Simulation summary

bare wurtzite ZnO(10-10), ordered monolayer of the carboxylic acid C7H6O2 (R-COOH → RCOO* + H*, R = phenyl, H* on a surface anion), 2.39 molecules per nm², 2 per cell; rev-vdW-DF2 (remark: not checked against measurements); reaction energy per molecule relative to the uncoated surface and gas-phase molecules (negative = favorable): -2.58 eV; monolayer formation energy per unit area from the uncoated surface and the gas (negative if favourable): -6.1 eV/nm²
unmodified ruthenium (101̄0), ordered monolayer of the carboxylic acid C13H26O2 (R-COOH → RCOO* + ½ H2, R = dodecyl), 4.36 molecules per nm², 1 per cell; rev-vdW-DF2 (remark: not checked against measurements); reaction energy per molecule relative to the uncoated surface and gas-phase molecules (negative = favorable): -2.79 eV; monolayer formation energy per unit area from the uncoated surface and the gas (negative if favourable): -12.2 eV/nm²; bare-surface work function Φ_0: 5.04 eV
rutile SnO₂, clean (110) surface, ordered monolayer of the carboxylic acid C12H25NO2 (R-COOH → RCOO* + H*, R = 11-aminoundecyl, H* on a surface anion), 2.33 molecules per nm², 1 per cell; BEEF-vdW on rev-vdW-DF2 geometries (remark: not checked against measurements; sensitive to the slab's thickness); reaction energy per molecule relative to the uncoated surface and gas-phase molecules (negative = favorable): -2.98 eV
4H-SiC(0001), with one OH on each top Si atom, ordered monolayer of the silanetriol C6H7F9O3Si (O-H* + R-Si(OH)3 → O-Si(OH)2R* + H2O, R = 1H,1H,2H,2H-perfluorohexyl), 3.49 molecules per nm², 2 per cell; optB88-vdW on rev-vdW-DF2 geometries (remark: not checked against measurements; on the hexagonally stacked one of this polytype's two terraces; the silanes aren't cross-linked); reaction energy per molecule relative to the uncoated surface and gas-phase molecules (negative = favorable): -1.34 eV
clean h-La₂O₃(0001) surface, ordered monolayer of the thiol C4H10S (R-SH → RS* + H*, R = butyl, H* on a surface anion), 4.99 molecules per nm², 2 per cell; optB88-vdW on rev-vdW-DF2 geometries (remark: not checked against measurements; includes a rearrangement of the surface); reaction energy per molecule relative to the uncoated surface and gas-phase molecules (negative = favorable): -1.29 eV
unmodified platinum (111), ordered monolayer of the phosphonic acid C6H7O3P (R-PO(OH)2 → RPO3* + H2, R = phenyl), 5 molecules per nm², 2 per cell; BEEF-vdW on rev-vdW-DF2 geometries (remark: not checked against measurements); reaction energy per molecule relative to the uncoated surface and gas-phase molecules (negative = favorable): 0.54 eV; bare-surface work function Φ_0: 5.91 eV
bare tetragonal SrTiO3(001), SrO-ended, ordered monolayer of C6H6O (R-OH → RO* + H*, R = phenyl, H* on a surface anion), 3.3 molecules per nm², 1 per cell; r²SCAN+rVV10 on rev-vdW-DF2 geometries (remark: not checked against measurements); reaction energy per molecule relative to the uncoated surface and gas-phase molecules (negative = favorable): -2.02 eV
clean AlN(101̄0), ordered monolayer of the thiol C11H25NS (R-SH → RS* + H*, R = 11-aminoundecyl, H* on a surface anion), 3.24 molecules per nm², 1 per cell; optB88-vdW on rev-vdW-DF2 geometries (remark: not checked against measurements); reaction energy per molecule relative to the uncoated surface and gas-phase molecules (negative = favorable): -4.34 eV
bare GaN(10-10), ordered monolayer of the thiol C12H23F3S (R-SH → RS* + H*, R = 12,12,12-trifluorododecyl, H* on a surface anion), 3.04 molecules per nm², 1 per cell; r²SCAN+rVV10 on rev-vdW-DF2 geometries (remark: not checked against measurements); reaction energy per molecule relative to the uncoated surface and gas-phase molecules (negative = favorable): -3.94 eV
unmodified aluminum (111), ordered monolayer of the carboxylic acid C12H24O3 (R-COOH → RCOO* + ½ H2, R = 11-hydroxyundecyl), 3.63 molecules per nm², 1 per cell; rev-vdW-DF2 (remark: not checked against measurements; a thicker slab binds a little more weakly); reaction energy per molecule relative to the uncoated surface and gas-phase molecules (negative = favorable): -2.70 eV; monolayer formation energy per unit area from the uncoated surface and the gas (negative if favourable): -9.8 eV/nm²
unmodified nickel (111), ordered monolayer of the phosphonic acid C12H27O3P (R-PO(OH)2 → RPO3* + H2, R = dodecyl), 3.21 molecules per nm², 1 per cell; rev-vdW-DF2 (remark: not checked against measurements); reaction energy per molecule relative to the uncoated surface and gas-phase molecules (negative = favorable): -1.66 eV; monolayer formation energy per unit area from the uncoated surface and the gas (negative if favourable): -5.3 eV/nm²; bare-surface work function Φ_0: 5.38 eV
unmodified titanium (0001), ordered monolayer of the carboxylic acid C13H26O2 (R-COOH → RCOO* + ½ H2, R = dodecyl), 5.39 molecules per nm², 2 per cell; BEEF-vdW on rev-vdW-DF2 geometries (remark: not checked against measurements; r2SCAN+rVV10's magnetism here may be an artefact; a carboxylate has bent over, and binds through its carbon too; without spin, though the layer may be magnetic); reaction energy per molecule relative to the uncoated surface and gas-phase molecules (negative = favorable): -4.47 eV
bare Au(111), ordered monolayer of the sulfonic acid C8H18O3S (R-SO3H → RSO3* + ½ H2, R = octyl), 3.92 molecules per nm², 2 per cell; rev-vdW-DF2 (remark: not checked against measurements; without the herringbone reconstruction); reaction energy per molecule relative to the uncoated surface and gas-phase molecules (negative = favorable): -0.68 eV; monolayer formation energy per unit area from the uncoated surface and the gas (negative if favourable): -2.7 eV/nm²; bare-surface work function Φ_0: 5.49 eV
unmodified palladium (111), ordered monolayer of the amine C4H11N (R-NH2 → RNH2*, R = butyl), 5.09 molecules per nm², 1 per cell; optB88-vdW on rev-vdW-DF2 geometries (remark: not checked against measurements; r2SCAN+rVV10's magnetism here may be an artefact); reaction energy per molecule relative to the uncoated surface and gas-phase molecules (negative = favorable): -1.23 eV
rutile GeO₂, clean (110) surface, ordered monolayer of the phosphonic acid C4H11O3P (R-PO(OH)2 → RPO3H* + H*, R = butyl, H* on a surface anion), 3.74 molecules per nm², 2 per cell; optB88-vdW on rev-vdW-DF2 geometries (remark: not checked against measurements; sensitive to the slab's thickness; a proton has passed between the heads, so the equation gives their average form); reaction energy per molecule relative to the uncoated surface and gas-phase molecules (negative = favorable): -3.03 eV
rutile TiO₂, clean (110) surface, ordered monolayer of the amine C6H7N (R-NH2 → RNH2*, R = phenyl), 3.49 molecules per nm², 2 per cell; r²SCAN+rVV10 on rev-vdW-DF2 geometries (remark: not checked against measurements; sensitive to the slab's thickness); reaction energy per molecule relative to the uncoated surface and gas-phase molecules (negative = favorable): -1.55 eV